Calculated properties

CdBeS2 (I-42d), Li on Be's site
functional: r2SCAN with HSE06 band edges
(0/1−) level relative to the valence band maximum: 0.58 eV
(0/1−) level's depth below the conduction band minimum: 2.94 eV

chalcopyrite magnesium silicon arsenide (I-42d, No. 122), silicon-on-magnesium antisite defect
functional: r2SCAN with HSE06 band edges
0–0 transition energy for hole capture starting from charge state +1: 0.95 eV
Franck–Condon relaxation energy on hole trapping by the +1 charge state: 0.34 eV
average phonon energy for hole capture in charge state +1: 28 meV
lower limit of the Huang-Rhys parameter for hole capture at q = +1: 12.2
classical hole capture barrier (q = +1): 0.27 eV
PL band maximum ħω_max for radiative capture of a VBM hole in charge state +1: 0.61 eV

PSSe₃Y(010) surface (P-1, No. 2), terminated by a half layer of S over Y
functional: r2SCAN+rVV10
Δz of surface S (positive away from the slab center): -0.31 Å

monoclinic Cr3Se4 (C2/m), neutral Se vacancy, site 4i at 0.12 0 0.45, Se-rich
functional: DFT-r2SCAN
formation energy before relaxation: 2.74 eV
Δμ_tot: 2 Bohr magnetons

As₄BaMg₅ (P-3m1, No. 164), magnesium-site lithium, 1b position, fractional coordinates 0, 0, 0.5
functional: DFT-HSE06
(0/1−) level relative to the valence band maximum: 0.01 eV
(0/1−) level's depth below the conduction band minimum: 1.37 eV

AlFeO₅P(010) surface (P2₁/c, No. 14), terminated by O over AlO₂
functional: r2SCAN+U
Δz of surface O (positive away from the slab center): -0.40 Å

AgCd2AlS4 (I-42m), (001) surface, ending in half a plane of Cd over 2 S, from the bulk band edges
functional: DFT-r2SCAN
electron affinity (EA): 3.95 eV

4H-carborundum (P6₃mc, No. 186), pair made of the silicon vacancy and silicon-site boron
functional: DFT-HSE06
remark: B_Si–v_Si(0) can rearrange into a lower defect; B_Si–v_Si can rearrange into a lower defect
M_tot (q = 0): 1 Bohr magnetons